Calculated properties

Task: estimate the revPBE result for hcp Ni in P63/mmc, hexagonal (remark: without LO-TO splitting).
Answer: highest phonon wavenumber at q = 0 (without LO–TO splitting) 266 cm⁻¹

Q: What does PBEsol give for ordered Ga0.5Al0.5P in Pmc21, orthorhombic (remark: without LO-TO splitting)?
A: The highest phonon wavenumber at q = 0 (without LO–TO splitting) is 434 cm⁻¹.

Q: What does MACE-MPA-0 (machine-learned potential) give for Sr2HfSnO6 in I4/m (remark: without LO-TO splitting)?
A: The highest phonon wavenumber at q = 0 (without LO–TO splitting) is 744 cm⁻¹.

Task: estimate the PET-OMat-S+D3(BJ) (machine-learned potential) result for Sb2Se2Te in R-3m, rhombohedral (remark: without LO-TO splitting).
Answer: highest phonon wavenumber at q = 0 (without LO–TO splitting) 181 cm⁻¹

Q: What does PET-OMat-S (machine-learned potential) give for a sheet of NiBrI (remark: without LO-TO splitting)?
A: The highest phonon wavenumber at q = 0 (without LO–TO splitting) is 180 cm⁻¹.

Q: What does GFN1-xTB (tight binding) give for Al2Ga2PAs3 in Pm, monoclinic (remark: without LO-TO splitting)?
A: The highest phonon wavenumber at q = 0 (without LO–TO splitting) is 386 cm⁻¹.

Task: estimate the PET-OMat-S (machine-learned potential) result for Ge3Hf3N8 in P-6, hexagonal (remark: without LO-TO splitting).
Answer: highest phonon wavenumber at q = 0 (without LO–TO splitting) 834 cm⁻¹

Task: estimate the r2SCAN result for Ba3NAs in Pm-3m (+1% uniaxial strain along [111]) (remark: without LO-TO splitting).
Answer: highest phonon wavenumber at q = 0 (without LO–TO splitting) 118 cm⁻¹